Calculated properties

Compound & Symmetry & Method & Energy of mixing from Zn5S2SeTe2 and Mg5S2SeTe2 in the Cm structure [meV/atom] \\
\hline
Mg$_2$Zn$_3$S$_2$SeTe$_2$ & Cm, No. 8 & PBEsol+D3(BJ) & 18.80 \\